Calculations on the (10-10) hexagonal Zr2Co3Al surface (P6_3/mmc) (4.4 Å thick) with DFT (PBEsol) yield a density of states within about 0.2 eV of the Fermi level of 1.254 states/eV per atom, a spin polarisation near the Fermi level of -23.32 % and a largest spin moment on one atom of 0.743 μB.

With DFT (r2SCAN), we obtain for a (0001)-oriented film of Co2Si3 (approximately 9 Å thick) a work function of 4.69 eV.

Calculations on the (110) tetragonal MgSc2Mn surface (P4/mmm) (4.5 Å thick) with hybrid DFT (HSE06) (remark: doubtful: it includes the strain energy of another functional's geometry) yield a surface energy of 0.96 J/m².

Calculations on the (110) monoclinic Ba2Ca3Ag2 surface (C2/m) (8.4 Å thick) with rev-vdW-DF2 yield a work function of 2.66 eV.

With DFT (LDA), we obtain for the (0001) surface of MgNi3 (P63/mmc) (8.2 Å film) a density of states within about 0.2 eV of the Fermi level of 1.256 states/eV per atom, a spin polarisation near the Fermi level of -49.93 %, a largest spin moment on one atom of 0.453 μB, a magnetocrystalline anisotropy (positive for an easy axis) of -0.025 meV/atom, a magnetocrystalline anisotropy per area of the film (positive for an easy axis) of -0.291 mJ/m² and an orbital moment of the most magnetic element of 0.035 μB.

Calculations on the Ga_Sb defect in orthorhombic Pd5Cu2Sb (Fmmm) (sublattice concentration 1/4) with DFT (PBEsol) yield a density of states within about 0.4 eV of the Fermi level of 0.558 states/eV per atom.

With SevenNet-l3i5 (machine-learned potential), we obtain for monoclinic ordered SnNi2Se0.5S2.5 (Cm) (remark: doubtful: it relaxed to a cell whose proportions differ from the given one's by over 8%) a shear modulus (Hill average) of 19.96 GPa, a Young's modulus (Hill average) of 52.29 GPa, a highest zone-centre vibration of the computed cell of 329.8 cm⁻¹, an energy of mixing from SnNi2Se3 and SnNi2S3 in the P-3m1 structure of -6.297 meV/atom, a Poisson's ratio (Hill average) of 0.310 and a longitudinal speed of sound in a polycrystal of 3.731 km/s.

With r²SCAN+SOC, we obtain for the neutral N_i defect in monoclinic Sc3Zr (C2/m) (32-site supercell, μ_Sc at the Sc-rich limit) a defect formation energy of -4.04 eV.

Calculations on hexagonal Co5Al (P-62m) with hybrid DFT (HSE06) (remark: doubtful: the cells may be in different spin or electronic states, so their differences needn't come from the stated change) yield a net moment of 1.48 μB per atom.

With DFT (PBEsol), we obtain for tetragonal Cs2AgCl7 (I4/mmm) an elastic constant C33 of 36.81 GPa, an elastic constant C44 of 3.74 GPa and a Poisson's ratio (Hill average) of 0.315.

With vdW-DF3-opt1, we obtain for rhombohedral Mg2TeCl2 (R-3m) an energy of formation of -1.52 eV per atom.

With DFT (r2SCAN), we obtain for Ti4TaCo5 (P4/mmm) a volume of 13.6 Å³ per atom.

With DFT (PBEsol), we obtain for the (010) orthorhombic WTi3O8 surface (Immm) (9.8 Å thick) (remark: doubtful) a work function of 4.92 eV.

With HSEsol, we obtain for the (100) tetragonal GeSc2Te4 surface (I-4m2) (8.7 Å thick) an electron affinity of 3.94 eV.

With hybrid DFT (HSE06), we obtain for the neutral Va_Al defect in rhombohedral V2AlN (R-3m) (supercell size: 28 atoms) a density of states within about 0.4 eV of the Fermi level of 0.632 states/eV per atom.

With PET-MAD-S 1.6 (machine-learned potential), we obtain for SrCaSn (Pnma) an energy of formation of -0.81 eV per atom.